Computed values

When substitutional Se solute on the N site at the (0001) deformation fault (I2) in InN in No. 186 (in the q = +1 charge state) is calculated with r2SCAN (remark: not checked against measurements), the dopant segregation energy at the site closest to the fault plane, taken from the side of the polar fault with the lower dopant energy, negative values meaning segregation is favored is -0.042 eV and the dopant segregation energy at the most favorable site near the fault, taken from the side of the polar fault with the lower dopant energy, negative values meaning segregation is favored is -0.046 eV.

When bilayer α-In2Se3 (tetrahedral sides facing each other) sliding from AcBbA BcCaB to AcBbA CaAbC stacking (biaxial strain of -4%, stacking sequence read from the bottom up, capital letters denote anions) is calculated with LDA (remark: not checked against measurements), the 2D elastic tensor component C11 of one layer is 90.8 N/m and the 2D elastic tensor component C12 of one layer is 42.9 N/m.

When an individual Rh ad-atom on Rh(111) whose topmost layer has one in four atoms replaced by Mg is calculated with transition-state theory on r²SCAN+rVV10 with PBEsol's prefactor (remark: not checked against measurements; the slab's magnetism may be an artefact; the added element's arrangement is assumed), the jump rate per path along the easiest diffusion direction at 25 °C is 0.013 s⁻¹, the jump rate per path along the easiest diffusion direction at 100 °C is 9.6 s⁻¹, the jump rate per path along the easiest diffusion direction at 250 °C is 18000 s⁻¹ and the jump rate per path along the easiest diffusion direction at 400 °C is 1.1e+06 s⁻¹.

When an O atom (bonded to 1 In, 1 Ga and 1 Zn; to 2 In, 1 Ga and 1 Zn without the defect; 2.71 Å from the defect) at interstitial H (charge -1; as a hydroxyl; nearest metals In at 2.7 Å, In at 2.8 Å, In at 2.9 Å, Ga at 2.9 Å and Ga at 2.9 Å) in amorphous In-Ga-Zn oxide (In:Ga:Zn = 2:1:1) is calculated with HSE06 on r²SCAN geometries (remark: such values missed their lab check; a learned potential made the glass; metals trap two of the electrons, and in HSE06 such forms are almost never as stable as charge +1; includes a lasting rearrangement of the glass), the ¹⁷O quadrupolar coupling constant C_Q is -4.26 MHz.

When one Li atom on free-standing pristine hexagonal bilayer SiO2 is calculated with HSE06+rVV10 on r²SCAN+rVV10 geometries (remark: not checked against measurements), the through-plane migration barrier across the sheet from the landing site is 0.51 eV.

We ran DD-PBE0 on HSE06 geometries on a complex of a substitutional Y impurity at the Hf site and an O vacancy defect in monoclinic HfO2 (charge 0, spin 1/2, on the O site with 3 Hf at a mean 2.08 Å, about C1 symmetry, nucleus: O with 3 Hf at 2.10 to 2.26 Å and 1 Y at 2.29 Å, 4.5 Å from the atom with the most spin) and found that its isotropic ¹⁷O hyperfine constant A_iso is -7.52 MHz, its A_dip(¹⁷O) (A∥ = A_iso + 2A_dip) is -3.19 MHz, its ¹⁷O NQCC is 1.70 MHz and its site spin magnetisation (Voronoi-cell integration) is 0.045 electrons.

When a single gas-phase pair of neutral Zr and Mo atoms (lowest unrestricted SCF solution located) is calculated with scalar-relativistic r²SCAN, the ⟨S**2⟩ at r = 1.3 Å is 0.00, the ⟨S**2⟩ at r = 1.4 Å is 0.00, the ⟨S**2⟩ at r = 1.5 Å is 0.00, the ⟨S**2⟩ at r = 1.6 Å is 0.00, the ⟨S**2⟩ at r = 1.8 Å is 2.01 and the ⟨S**2⟩ at r = 2 Å is 2.33.

When gaseous TaO2Cl (name: chlorodioxotantalum) is calculated with ωB97M-V without VV10//ωB97X-D3(BJ) (remark: not checked against measurements), the mean static electronic polarizability volume α′ is 8.19 Å^3.

We ran PBEsol on the (321) twin boundary in θ-CuAl2 (remark: not checked against measurements) and found that its interfacial work of separation is 2.44 J/m².

We ran PBE0-D3(BJ) on r²SCAN+rVV10 geometries on one NO molecule in organosilicate glass (SiCOH) with one methyl group to three Si (modelled as Si30C10O55H30) (at one cell's lowest site, centred 2.65 Å from the nearest atom of the undisturbed glass, closest contact O to H 2.68 Å) (remark: not checked against measurements; the glass is a bond-switching model; the search can miss sites where the gas takes an electron or reacts) and found that its energy of solution from the gas phase (negative if energetically favourable) is -0.24 eV.

When one Pd atom on free-standing monolayer 1H-TaS2 with O in place of one S of the upper face is calculated with rev-vdW-DF2 (remark: not checked against measurements; a trap on the path costs more to leave), the through-layer migration barrier for an atom landing on the upper face, relative to its landing site is 2.52 eV and the permeation barrier through the sheet from the lower side, relative to the adsorption site where the atom lands is 2.79 eV.

We ran scalar-relativistic MP2 on a system of two uncharged Ne atoms in free space (zero of energy at infinitely separated atoms, lowest electronic state obtained) (remark: the same calculation in r2SCAN missed its lab check on noble gases' repulsion below 80 eV) and found that its interatomic potential at 0.1 Å is 7648.1 eV, its interatomic potential at 0.125 Å is 5366.5 eV, its interatomic potential at 0.15 Å is 3960.6 eV, its interatomic potential at 0.2 Å is 2396.7 eV, its interatomic potential at 0.25 Å is 1571.5 eV and its interatomic potential at 0.3 Å is 1062.6 eV.

We ran r²SCAN+rVV10 on trimethylindium on clean Ta(110) (associative (non-dissociative) adsorption at 0.81 nm⁻²) (remark: at best metastable, as a reacted form is lower in r2SCAN+rVV10) and found that its min. d(In–Ta), adsorbate In to surface Ta is 2.85 Å, its min. d(C–Ta), adsorbate C to surface Ta is 2.26 Å, its min. d(H–Ta), adsorbate H to surface Ta is 2.14 Å, its largest Δd(In-C) on adsorption is 0.338 Å and its largest Δd(C-H) on adsorption is 0.060 Å.

We ran optB88-vdW//rev-vdW-DF2 on the dissociation of adsorbed BBB into adsorbed B2 and B on the Al/Co-terminated CoAl(110) surface (remark: the same calculation in rev-vdW-DF2 missed its lab check; the saddle has no imaginary mode on a rigid slab) and found that its barrier height from the adsorbed reactant to the transition state is 1.18 eV.

When gaseous Ti(CH3NCH2)(N(CH3)2)2Cp is calculated with ωB97M-V//ωB97X-D3(BJ), the lowest-energy spin multiplicity is 2.

We ran PBEsol on rescaled r²SCAN geometries on a suspended 0.95 nm diameter [10-10]-oriented nanowire of Os in No. 194 (24 atoms per period) (remark: not checked against measurements) and found that its energy per atom relative to the bulk crystal at 0 K is 1.549 eV atom⁻¹ and its (E − E_bulk)/A at 0 K (A the nominal surface area) is 4.23 J/m².

We ran r²SCAN ΔSCF on a Zn atom (with a share of the trapped electrons; neighbours O at 2.02, 2.04 and 2.08 Å; nearest metal In at 2.63 Å; 2.39 Å from the defect) at interstitial H (charge -1; as a hydroxyl; nearest metals Ga at 2.2 Å, Zn at 2.4 Å, Ga at 2.4 Å, In at 2.9 Å and Ga at 3.0 Å) in amorphous InGaZnO4 (remark: not checked against measurements; a learned potential made the glass; metals trap two of the electrons, and in HSE06 such forms are almost never as stable as charge +1; includes a lasting rearrangement of the glass; without the cell's charged background, about 0.2 eV higher per unit of positive charge) and found that its EB(Zn 2p) − ⟨EB(Zn 2p, defect-free film)⟩ is 0.27 eV.

We ran PBE0-D3(BJ)//ωB97X-D3(BJ) on gaseous SiCl2I (name: dichloroiodosilyl radical) and found that its first adiabatic ionization energy is 7.69 eV.

When the reaction [C2H5O]* + Ru(tmm)(CO)3 → [C2H5O]Ru(tmm)(CO)2* + CO (Ru(tmm)(CO)3 = tricarbonyl(trimethylenemethane)ruthenium) at a full inhibitor layer of ethanol (bound by EtOH + OH* → C2H5O* + H2O; 4.7 per nm²), less one molecule per cell, on amorphous Ta2O5 with 4.7 OH per nm² (1.27 nm² cell) is calculated with r²SCAN+rVV10 (remark: an unconfirmed saddle; one patch of a glass that a learned potential made; the slab has a lower form), the transition-state Bader charge of the reacting O atom is -1.18 e, the transition-state Bader charge of the reacting Ru atom is 0.87 e and the transition-state Bader charge of the reacting C atom is 1.19 e.

When interstitial Ga in amorphous SiO2 (q = +2, EF = Eg/2 above the VBM, average of the lowest-energy sites of all cells) is calculated with PBEsol on r²SCAN geometries (remark: not checked against measurements; a learned potential made the glass), the solution energy referenced to bulk Ga is 3.97 eV and the solution energy with a gas-phase Ga atom as reference is 0.91 eV.

When an In vacancy defect in zinc blende InP (charge -1, spin 1, about C2v symmetry, nucleus: In with 4 P at 2.51 to 2.59 Å, 4.91 Å from the atom with the most spin, mean of 2 alike) is calculated with r²SCAN on HSE06 geometries (remark: a lower, rearranged state exists; the ground state is unsure), the site spin magnetisation (Voronoi-cell integration) is -0.001 electrons.

We ran r2SCAN on the fcc Cu(111) / 4 atomic planes of fcc Ir(111) / fcc Cu(111) junction (stack listed bottom to top, 13:12:13 surface unit cells, maximum strain 2.1%, twist between close-packed rows of successive crystals 16° then 16°, leads aligned) (remark: this method missed its lab check; an idealized interface) and found that its thermodynamic work of adhesion, Ir/upper Cu interface is 3.33 J/m².

We ran PBEsol + Boltzmann transport on clean Al-terminated ScAl(100) surface (CsCl-type structure) (minimal surface repeat unit) (remark: the same calculation in r2SCAN missed its lab check on pure metals) and found that its fraction of drift momentum lost in surface scattering, 1 - p (0 if specular) is 0.030, its (ρ_film − ρ0)·t/2 for a thick film with two identical surfaces is 1.05 μΩ cm nm, its diffuse scattering fraction 1 - p before relaxation (0 for specular scattering) is 0.120 and its excess resistivity × film thickness per surface, thick-film limit, assuming completely diffuse surface scattering is 35.50 μΩ cm nm.

When NH3 adsorbed on the Ru(0001) surface with 2.5 preadsorbed acetylacetonate ligands per nm² (1.59 nm² cell, acac: acetylacetonate) is calculated with r²SCAN+rVV10//rev-vdW-DF2 (remark: the same calculation in rev-vdW-DF2 missed its lab check on clean surfaces), the chemisorption or physisorption energy (negative if bound) is -1.48 eV.

We ran scalar-relativistic r²SCAN on a single gas-phase pair of neutral C and V atoms (lowest state found, V(r)/(Z_1Z_2e²/4πε_0r)) (remark: not checked against measurements) and found that its screening function at r = 0.35 Å is 0.151, its screening function at r = 0.4 Å is 0.124, its screening function at r = 0.45 Å is 0.104 and its screening function at r = 0.5 Å is 0.0862.

When hexagonal 2H-WS2 (P63/mmc) with W sites 2% occupied by V (3.7×10²⁰ dopants/cm³) (bulk layered host at its undoped r2SCAN+rVV10 lattice constants, regularly spaced neutral dopants, without spin-orbit effects) is calculated with r²SCAN on r²SCAN+rVV10 geometries (remark: not checked against measurements), the dopant-induced VB edge shift (host-core reference) is 0.052 eV, the valence-band-edge spectral weight after doping is 97 %, the V share of the VB edge is 4.7 %, the ΔE_CBM (doped minus undoped, host cores aligned) is 0.021 eV, the Bloch spectral weight of the CB edge is 99 % and the projection of the CBM state onto V is 2.0 %.

We ran HISS on C_i near the SiO2/4H-SiC interface, polar (0001) and (000-1) faces (0.9 Å into amorphous SiO2 from interface 2 (C face, (000-1), of 4H-SiC), bonded to 2 O + 1 Si at charge +1 and to 2 O + 2 Si at charge -2) (remark: one site in one model; one charge is only metastable; includes a wider rearrangement of the stack; the defect moves or rebonds away from this site; its depth differs with its charge; the same calculation in HSE06 missed its lab check) and found that its E(0/-1) − EV in terms of the 4H-SiC valence band edge is 3.77 eV.

When the reaction Mo(CO)6 → Mo(CO)5* + CO at a full inhibitor layer of hexafluoroacetylacetone (enol) (bound by Hhfac + OH* → C5HO2F6* + H2O; 2.7 per nm²), less one molecule per cell, on amorphous Al2O3 with 7.2 OH per 100 Å² of surface (slab cell with a surface area of 1.11 nm²) is calculated with r²SCAN+rVV10 (remark: not checked against measurements; one patch of a glass that a learned potential made; the slab has a lower form), the final-state energy with products adsorbed, relative to reactants at infinite separation is 0.95 eV and the net reaction energy with reactants and products at infinite separation is 0.82 eV.

We ran scalar-relativistic r²SCAN on an isolated pair of neutral Li and Cu atoms (lowest electronic state found, spin-unrestricted) and found that its ⟨S**2⟩ at r = 0.07 Å is 2.00, its ⟨S**2⟩ at r = 0.1 Å is 2.00, its ⟨S**2⟩ at r = 0.125 Å is 2.00, its ⟨S**2⟩ at r = 0.15 Å is 2.00, its ⟨S**2⟩ at r = 0.2 Å is 2.00 and its ⟨S**2⟩ at r = 0.25 Å is 2.00.

When the gas-phase dissociative electron attachment e⁻ + HfCp(OH)2 → HfCp(OH)⁻ + OH is calculated with r²SCAN-D4//ωB97X-D3(BJ) (remark: not checked against measurements), the 0 K thermochemical threshold energy is 5.28 eV.

When the reaction GeH4(g) + H* → GeH3* + H2(g) (exchange with a surface group; the molecule's Ge atom gives one of its own H atoms to the leaving group, and takes the surface's) at a surface Si atom on hydrogen-terminated Si(001)-2×1 surface (lateral cell area of 2.36 nm²) is calculated with transition-state theory on ωB97M-V//r²SCAN+rVV10 with a CCSD(T) cluster correction (remark: not checked against measurements), the lg(r/s⁻¹) per free surface site, gas → TS, 1 Torr, 400 °C is -10.0, the lg(r/s⁻¹) per free surface site, gas → TS, 1 Torr, 600 °C is -6.5, the lg(r/s⁻¹) per free surface site, gas → TS, 1 Torr, 800 °C is -4.2, the lg(r/s⁻¹) per free surface site, gas → TS, 1 Torr, 1000 °C is -2.7, the log10 of the surface reaction rate constant in s⁻¹, starting from the adsorbed state, at 400 °C is -2.6 and the log10 of the surface reaction rate constant in s⁻¹, starting from the adsorbed state, at 600 °C is 1.1.

When interstitial Pt in 4H-SiC in P63mc (net spin 0 μB at charge +2 and 1 μB at charge +1) is calculated with DD-r²SCAN (remark: such values missed their lab check), the PL FWHM (0 K, electron capture, initial charge +2) is 0.29 eV.